Q: What does rSCAN give for AuIn [No. 123] (remark: doubtful: it includes the strain energy of another functional's geometry)?
A: The E_form is -0.14 eV/atom.
When AuIn (phase not stated) is measured, the formation enthalpy is -10.8 kcal/mol (298.15 K).

Task: estimate the SevenNet-l3i5 (machine-learned potential) result for LiAlNi4Se8 [No. 216].
Answer: E_form -0.40 eV/atom

Task: estimate the PBE+D3 result for Al2B2N3P [No. 25].
Answer: E_form -0.53 eV/atom

Q: What does SevenNet-0 (machine-learned potential) give for SrMgCl4 [Cmc21]?
A: The E_form is -2.19 eV/atom.

Task: estimate the PBE+U result for Eu2CoAu8 [P4/mmm].
Answer: E_form -0.22 eV/atom

Q: What does PET-OMat-S (machine-learned potential) give for TaCrN2 [No. 25]?
A: The E_form is -0.82 eV/atom.

Task: estimate the DFT (LDA) result for Sr6PbSnO2 [No. 123].
Answer: E_form -1.72 eV/atom

Task: estimate the PET-MAD-S 1.6 (machine-learned potential) result for TaHfPt2Te8 [No. 10] (remark: doubtful: it relaxed to a cell whose proportions differ from the given one's by over 8%).
Answer: E_form -0.47 eV/atom

Q: What does SevenNet-l3i5 (machine-learned potential) give for LiNbO3 [No. 62]?
A: The E_form is -2.44 eV/atom.
When LiNbO3 (R3c) is measured, the formation enthalpy is -1338 kJ/mol, or -2.774 eV/atom.

Q: What does DFT-r2SCAN give for ZrSnS4 [P3m1] (remark: doubtful: it includes the strain energy of another functional's geometry)?
A: The E_form is -1.18 eV/atom.

Task: estimate the LAK result for WSi2 [Fm-3m] (remark: doubtful: it includes the strain energy of another functional's geometry).
Answer: E_form 0.73 eV/atom
Experimentally, WSi2 (I4/mmm) has a formation enthalpy of -22.4 kcal/mol (298 K).

Q: What does DFT-PBE give for ZrGe2SiO8 [No. 10]?
A: The E_form is -2.15 eV/atom.

Q: What does DFT-r2SCAN give for CoCuTe4 [No. 14] (remark: doubtful: it includes the strain energy of another functional's geometry)?
A: The E_form is -0.08 eV/atom.

Task: estimate the DFT (LDA) result for PbMgSSe [No. 160].
Answer: E_form -0.83 eV/atom

Task: estimate the MACE-MPA-0 (machine-learned potential) result for Ba2Bi2O5 [P21/c].
Answer: E_form -2.06 eV/atom

Q: What does SevenNet-0 (machine-learned potential) give for Mg5CdO6 [C2/m]?
A: The E_form is -2.40 eV/atom.

Task: estimate the PBE+U result for Cs2GdAu7 [No. 63].
Answer: E_form -0.30 eV/atom

Q: What does DFT (LDA) give for SiSn [Cm] (remark: doubtful: it includes the strain energy of another functional's geometry)?
A: The E_form is 0.13 eV/atom.

Q: What does DFT (LDA) give for LiBiSe2 [P4mm]?
A: The E_form is -0.66 eV/atom.

Q: What does PET-OMat-S (machine-learned potential) give for GaAl4Sb5 [No. 8]?
A: The E_form is -0.14 eV/atom.

Q: What does DFT-PBE give for fluorite HfH2 [No. 225]?
A: The E_form is -0.46 eV/atom.
Measurements on HfH2 (I4/mmm) find a formation enthalpy of -133 kJ/mol (298 K).

Q: What does PBE+U give for FeZn2O3 [No. 15]?
A: The E_form is -1.58 eV/atom.

Q: What does MACE-MPA-0 (machine-learned potential) give for InNa7O4 [No. 65]?
A: The E_form is -1.11 eV/atom.

Q: What does DFT-PBE give for HfZrTi2S8 [No. 38]?
A: The E_form is -1.13 eV/atom.

Q: What does PBE+U give for Eu3SrTa4O14 [No. 71]?
A: The E_form is -3.48 eV/atom.

Task: estimate the DFT-PBE result for InAl2GaSe6 [No. 8].
Answer: E_form -0.61 eV/atom

Q: What does PET-OMat-S+D3(BJ) (machine-learned potential) give for SnPt2S3Se3 [P3m1] (remark: doubtful: it relaxed to a cell whose proportions differ from the given one's by over 8%)?
A: The E_form is -0.41 eV/atom.

Task: estimate the PBE+U result for Li2CuCoO3 [No. 136].
Answer: E_form -1.47 eV/atom

Q: What does DFT (LDA) give for ZrFe6Ge6 [No. 191] (spins ferromagnetic) (remark: doubtful: it includes the strain energy of another functional's geometry)?
A: The E_form is -0.31 eV/atom.

Task: estimate the DFT-PBEsol result for PtPdNi2Si2 [No. 156] (remark: doubtful: it includes the strain energy of another functional's geometry).
Answer: E_form -0.51 eV/atom

Task: estimate the vdW-DF result for Ta3V3N4 [No. 99] (remark: doubtful: it includes the strain energy of another functional's geometry).
Answer: E_form -1.02 eV/atom

Q: What does PET-OMAD-S (machine-learned potential) give for MgCu6Zn [P4/mmm]?
A: The E_form is -0.06 eV/atom.